When an atomically thin sheet of AlGaMgS₄ [R3m] (1-layer) is calculated with vdW-DF-C09 (remark: doubtful), the electron work function is 7.2 eV.